According to r2SCAN, Te at a substitutional site in Si (remark: may be far off, from a poor partition) has a Q$_{Bader}$(Te), q = +2 of -0.64 e, a Q$_{Bader}$(Te), q = +1 of -0.55 e and a Q$_{Bader}$(Te), q = 0 of -0.50 e. According to r2SCAN+rVV10, Te on Sb's site in AlSb [F-43m] has a Q$_{Bader}$(Te), q = +1 of -1.43 e and a Q$_{Bader}$(Te), q = -1 of -1.37 e. At the r2SCAN level, Te at a substitutional site in Ge shows a Q$_{Bader}$(Te), q = +2 of -0.25 e, a Q$_{Bader}$(Te), q = +1 of -0.21 e and a Q$_{Bader}$(Te), q = 0 of -0.20 e.